Calculated properties

non-crystalline Si₃N₄ with surface concentrations [NH₂] = 4.3 nm⁻² and [NH] = 4.3 nm⁻², etch step (*N)SiF3 + HF(g) + NH3(g) → *NH + NH3(g) + SiF4(g) (HF breaking the last Si-N back bond, with NH3 as the proton's relay; once the site has reacted with 2 HF; the site also has a dative bond to *NH2), reacting Si initially bonded to three F (1.61, 1.61, 1.63 Å) and two N (1.73, 2.15 Å), breaking the 1.73 Å bond, cell area 1.16 nm²; r2SCAN+rVV10 (remark: its edge-sharing tetrahedra may be unusually reactive; one patch of a glass that a learned potential made; one site of one small amorphous model; the surface is metastable, as it has a lower form); new N-H bond length in the product: 1.02 Å
TaB₂ (space group P6/mmm), neutral Va_{Ta} defect, reference state for the removed atom: pure Ta; r2SCAN (remark: not checked against measurements; the real crystal is probably full of vacancies, unlike this ideal one); energy of formation: 0.06 eV
amorphous In-Ga-Zn oxide (In:Ga:Zn = 1:3:6), In atom (neighbours O at 2.06, 2.09, 2.15, 2.15 and 2.20 Å; nearest metal Zn at 2.97 Å; 5.11 Å from the defect) at an O vacancy holding one H (charge 0; as H on metal; the missing O was bonded to 1 In, 2 Ga and 1 Zn; nearest metals Ga at 1.7 Å, Ga at 1.9 Å, Zn at 1.9 Å, In at 2.6 Å and Ga at 3.2 Å); LAK on r2SCAN geometries (remark: not checked against measurements; a learned potential made the glass; the isotropic part lacks core polarization; this form is never the stable one in HSE06); Fermi contact term for ¹¹⁵In: 67.1 MHz; smallest-magnitude principal value of the ¹¹⁵In hyperfine tensor: 64.1 MHz; second-strongest principal hyperfine coupling to the indium-115 nucleus: 64.6 MHz; A_max(¹¹⁵In) (hyperfine principal value of largest magnitude): 72.7 MHz
free-standing (001) slab of polar orthorhombic (Pca21) HfO₂ with 6 cation layers, polar direction c, N-for-O substitution on the positive side and F-for-O on the negative side, each at 1 per 26 Å²; HSE06 on r2SCAN+rVV10 geometries (remark: not checked against measurements; the k-mesh can miss a band edge); ionization potential (IP) on the positive-polarization side: 7.63 eV; ionization potential (IP) of the negative polar face: 7.92 eV; electron affinity of the positive polar surface: 2.89 eV; electron affinity of the negative polar surface: 3.18 eV; calculated electronic band gap (counting any surface states): 4.74 eV